- BuSH adsorbed on bare monoclinic HfO2(-111), coverage 0.76 per nm², intact: r²SCAN+rVV10 net Bader charge on the adsorbate 0.04 e, vacuum level shift on adsorption -0.34 eV
- bare W(110), reaction Me* → CH2* + H* (ligand's decomposition on a metal; following CH4 → Me* + H), 1.13 nm² cell: transition-state theory on RPBE//r²SCAN+rVV10 log10 of the rate constant of crossing the barrier in s⁻¹ (100 °C) 6.8, log10 of the rate constant of crossing the barrier in s⁻¹ (200 °C) 8.2, log10 of the rate constant of crossing the barrier in s⁻¹ (300 °C) 9.1, log10 of the rate constant of crossing the barrier in s⁻¹ (400 °C) 9.8
- 4H-SiC, B_C–Be_Si, 4H polytype, charge -1, on the C site with 4 Si at 1.89 Å and the Si site with 4 C at 1.89 to 1.90 Å, atom: B with 3 Si at 1.92 Å and 1 Be at 2.49 Å, part of the defect: HSE06 ΔSCF on r²SCAN geometries (remark: such values missed their lab check, which had only other elements) core-level B 1s binding-energy shift (relative to B on Si's site at charge -1) -1.74 eV
- amorphous 3:1:1 indium-gallium-zinc oxide, In atom (bonded to 6 O; 3.44 Å from the defect) at an O vacancy holding one H (charge -1; as H on metal; the missing O was bonded to 2 In and 2 Zn; nearest metals Zn at 1.9 Å, In at 2.2 Å, In at 2.3 Å, Zn at 2.3 Å and Zn at 3.0 Å): HSE06 on r²SCAN geometries (remark: such values missed their lab check, which had only other elements; a learned potential made the glass; it may ionize in a larger cell; metals trap two of the electrons, and in HSE06 such forms are almost never as stable as charge +1) quadrupole coupling C_Q of ¹¹⁵In -267 MHz
- a-GaZnO (Ga:Zn = 5:1), O atom (of a hydroxyl; neighbours Ga at 1.86 Å (which has 4 O), Ga at 2.04 Å (5 O); H at 1.007 Å; 1.01 Å from the defect) at interstitial H (charge +1; as a hydroxyl; nearest metals Ga at 2.3 Å, Ga at 2.5 Å, Zn at 2.6 Å, Ga at 2.6 Å and Zn at 3.1 Å), 1 eV broadening, energy scale calibrated to ZnO's measured peak: r²SCAN with half a core hole (remark: not checked against measurements; a learned potential made the glass) peak cross-section of the O K-edge absorption (1st of 3 peaks) 1.08 Mb, peak cross-section of the O K-edge absorption (2nd of 3 peaks) 1.42 Mb, peak cross-section of the O K-edge absorption (3rd of 3 peaks) 0.84 Mb
- bare anatase-phase TiO₂ (101) substrate, C atom (bonded to H, O and 2 C) of intact adsorbed AlMe2(OiPr), coverage 0.86 per nm²: PBEsol ΔSCF on r²SCAN+rVV10 geometries (remark: its lab check passed, but had no case like this) core-level C 1s binding energy (from the vacuum level of the adsorbate-free surface, calibrated to one measured line) 291.55 eV
- Si [#227], rhodium impurity on silicon site at an intrinsic (vacancy-type) Frank partial dislocation, Burgers vector 1/3⟨111⟩, line along ⟨110⟩, fault plane (111), core structure: 5/7 ring, with every atom fourfold, one defect per 15.4 Å of line: HSE06 on r²SCAN geometries (remark: not checked against measurements) most stable charge state (at the core, Fermi level at mid-gap) 0.00 e, most stable charge state (in the bulk, Fermi level at mid-gap) 1 e, transition level above the bulk valence band (+1/0, at the core) 0.35 eV, transition level above the bulk valence band (0/-1, at the core) 0.74 eV, transition level above the bulk valence band (+1/0, in the bulk) 0.59 eV, transition level above the bulk valence band (0/-1, in the bulk) 0.88 eV
- the reaction cyclo[CH(CH3)CH2CH2CH2CH2]* → cyclo[C(CH3)CH2CH2CH2CH2]* + H* on Rh(100): r²SCAN+rVV10//rev-vdW-DF2 (remark: not checked against measurements) reaction energy (each species adsorbed separately) -0.20 eV
- slab model of the antipolar orthorhombic Pbca Hf₀.₅Zr₀.₅O₂ (001) surface (free-standing, 6 cation layers), indexed on a 10.0 × 5.2 × 5.1 Å cell, Hf and Zr in alternate planes, bare, doped with 1 Sr for Hf and 1 O vacancy per 53 Å² cell, dopants in the second cation layer: r²SCAN on r²SCAN+rVV10 geometries (remark: not checked against measurements; includes a lasting rearrangement of the host) solution energy (taking up rock-salt SrO and giving off monoclinic HfO2) -0.350 eV per Sr, change on doping in the vacuum-level step (face near the dopants minus far face) 2.05 eV
- GaAs [F-43m], ordered alloy with Se on 1 of 8 As sites, neutral Ga8As7Se cell of symmetry F-43m, in tension along [111], other stresses relaxed: DFT-r2SCAN strain energy (at 13.2% tensile strain) 105.4 meV/atom, strain energy (at 13.8% tensile strain) 112.7 meV/atom, strain energy (at 14.4% tensile strain) 121.3 meV/atom, strain energy (at 15% tensile strain) 129.6 meV/atom
- regular Hf atom (as a self-trapping site) near the interface of HfO2/SiO2 on Si(001) (model 2), 5.0 Å into the amorphous HfO2 from interface 2, the first interface of SiO2 with HfO2, at a site bonded to 6 O: HISS (remark: one site in one model; shallow levels aren't counted) stable charge across the gap of Si 0.00 e
- Sc-doped anatase TiO₂ with 2 Sc substituting for Ti and 1 oxygen vacancy per 12 formula units, lowest arrangement found, stress-free, space group P1, the ideal anatase cell's axes a ≤ b: DFT (LDA) (remark: the same calculation in r2SCAN+rVV10 missed its lab check; the cell is polar, so this may be a frozen ferroelectric's response) soft-mode share of the ionic permittivity along c 0.22
- additional C atom in a-W₆₄B₂₀N₁₆, in one cell, at the highest saddle of the easiest endless path, with nearby atoms W 1.95, W 1.97, W 2.04, W 2.48 Å away, without zero-point energy: RPBE on rescaled r²SCAN geometries (remark: not checked against measurements; a site's energy may be too low, if the glass itself settled; a most stable site has a host atom moved to another place, and a lower one may have been missed; for H in metallic glasses such barriers are mostly above the measured ones; a learned potential made the glass) activation energy of diffusion 2.70 eV
- RuCl₂(CO)₃* → RuCl(CO)₃* + Cl* on Ru(0001) precovered with 23.6 B/nm², 1.02 nm² cell: harmonic transition-state theory on RPBE//rev-vdW-DF2 (remark: the surface itself rearranges; the layer has a lower arrangement that the search missed; the saddle has no imaginary mode on a rigid slab; the search may have missed a lower arrangement of the layer; may be too fast, as any rise to the separated fragments isn't counted; further bonds break past the saddle) log10 of the forward rate constant in s⁻¹ (200 °C) 10.3, log10 of the forward rate constant in s⁻¹ (300 °C) 10.8, log10 of the forward rate constant in s⁻¹ (400 °C) 11.1
- cubic Y₂O₃ [#206], point defect Bi_Y, charge -1, spin 1/2, on the Y site with 6 O at a mean 2.28 Å, about C3 symmetry, nucleus: O with 3 Y at 2.19 to 2.28 Å, 2.61 Å from the atom with the most spin, mean of 3 alike: r²SCAN on HSE06 geometries (remark: this charge is never the stable one) quadrupole coupling eQVzz/h of ¹⁷O -1.92 MHz, net spin on the atom (in its Voronoi cell) 0.049 electrons
- amorphous In-Ga-Zn oxide (In:Ga:Zn = 1:2:1), O atom (bonded to 2 Ga and 1 Zn; 2.78 Å from the defect) at an O vacancy holding one H (charge +1; as H on metal; the missing O was bonded to 1 In and 2 Ga; nearest metals Ga at 1.7 Å, In at 2.7 Å, Ga at 2.9 Å, Ga at 3.0 Å and Zn at 3.1 Å): DFT-r2SCAN (remark: not checked against measurements; a learned potential made the glass; without the cell's charged background, about 0.2 eV higher per unit of positive charge; with the core hole its sign may differ) initial-state O 1s binding-energy shift (relative to its element's mean in the defect-free film) 0.29 eV, initial-state O 1s binding-energy shift (relative to the same atom without the defect) 0.03 eV